Simulation summary

formula	symmetry	case	theory	remark	result
CdSnS<sub>2</sub>	I4/mcm	-	LAK	-	average DOS within approximately ±0.4 eV of the Fermi level 0.297 states/eV per atom
HfNb3O8	Pmmm	+0.8% biaxial strain in the (001) plane	r2SCAN meta-GGA	-	average DOS within approximately ±0.4 eV of the Fermi level 0.435 states/eV per atom; strain energy per atom 2.509 meV atom⁻¹; mean in-plane stress σ<sub>∥</sub> (positive = tensile) 4.315 GPa
siegenite (CoNi<sub>2</sub>S<sub>4</sub>)	-	-	DFT (PBE)	-	average DOS within approximately ±0.4 eV of the Fermi level 0.502 states/eV per atom
Nb<sub>3</sub>VSe<sub>6</sub>	P6<sub>3</sub>22	under uniaxial strain of +2.25% in the [1-100] direction, other dimensions fixed	DFT (PBEsol)	-	average DOS within approximately ±0.4 eV of the Fermi level 0.208 states/eV per atom; spin polarisation near the Fermi level 62.07 %; largest local magnetic moment (spin contribution) 1.770 μB; strain energy per atom 4.958 meV atom⁻¹; uniaxial stress (+ tensile, − compressive) 3.789 GPa
ordered NbS<sub>0.75</sub>Se<sub>1.25</sub>	P3m1	biaxially strained by +1.5% in the (0001) plane	DFT (PBE)	doubtful: the average over energy may be far from the value at the Fermi level itself, and can even change the other way	average DOS within approximately ±0.4 eV of the Fermi level 0.720 states/eV per atom
ordered Ta<sub>3.5</sub>Nb<sub>0.5</sub>CN	Pm	biaxially strained by -3.6% in the (010) plane	r2SCAN meta-GGA	-	average DOS within approximately ±0.4 eV of the Fermi level 0.345 states/eV per atom; strain energy per atom 64.43 meV atom⁻¹; mean in-plane stress σ<sub>∥</sub> (positive = tensile) -22.32 GPa
ordered Ta<sub>0.25</sub>Nb<sub>0.75</sub>Co<sub>2</sub>	R3m	+1.6% strain applied along the [0001] axis	DFT-LDA	-	average DOS within approximately ±0.4 eV of the Fermi level 1.580 states/eV per atom; largest local magnetic moment (spin contribution) 0.002 μB
Cr1 Ta1 Te4	P2/m	spins alternating (001) planes	rev-vdW-DF2	-	average DOS within approximately ±0.4 eV of the Fermi level 0.468 states/eV per atom; largest local magnetic moment (spin contribution) 2.634 μB; energy relative to the FM-initialized state -4.75 meV per Cr atom
HfZrN2	P4/nmm	-	SCAN	-	average DOS within approximately ±0.4 eV of the Fermi level 0.295 states/eV per atom
PtSSe	P3m1	under uniaxial strain of +2% in the [1-100] direction, other dimensions fixed	optB88-vdW	-	average DOS within approximately ±0.4 eV of the Fermi level 0.207 states/eV per atom
HfTaSi	Pnma	in the HfMoSi lattice	DFT (PBE)	-	average DOS within approximately ±0.4 eV of the Fermi level 0.498 states/eV per atom
ordered TaMoS<sub>3.5</sub>Se<sub>0.5</sub>	P3m1	+1.5% equibiaxial strain in (0001), other strain components zero	DFT-LDA	doubtful	average DOS within approximately ±0.4 eV of the Fermi level 0.334 states/eV per atom